First-principles data

Compound; Functional; Pd height above the topmost atoms of the clean surface [Å]; off-center displacement of Pd [Å]; Closest palladium–aluminum contact distance [Å]; Closest palladium–cobalt contact distance [Å]; Atoms-in-molecules (AIM) charge of palladium [e]; Maximum host-atom displacement Δr_max [Å]
Pd substituting for one Co atom at a depth of 4.1 Å in Al/Co-terminated CoAl(110); rev-vdW-DF2; -4.11; 0.03; 2.52; 2.83; -2.05; 0.11